Simulation summary

At the DFT-r2SCAN level, a neutral Cu vacancy in TiCu2 (Cmcm) (Cu-rich) shows a defect formation enthalpy ΔH<sub>f</sub> of 1.34 eV.